rutile WO2 in P42/mnm, at 3 GPa by r2SCAN -> mean density of states in a window of roughly ±0.2 eV centred on E_F 0.290 states/eV per atom
LaAgIn4Ga2 in P4/mmm by SCAN+rVV10 -> mean density of states in a window of roughly ±0.2 eV centred on E_F 0.269 states/eV per atom
Zr2Te in P63/mmc by r2SCAN -> mean density of states in a window of roughly ±0.2 eV centred on E_F 0.439 states/eV per atom, arithmetic mean of the Voigt and Reuss shear moduli 54.71 GPa, Young's modulus (Voigt–Reuss–Hill average) 138.0 GPa, elastic constant C11 139.5 GPa, elastic constant C12 56.79 GPa, elastic constant C13 70.22 GPa
ScTiNi2 in P4/mmm by r2SCAN -> mean density of states in a window of roughly ±0.2 eV centred on E_F 0.891 states/eV per atom, average Fermi velocity 3.544 10⁵ m/s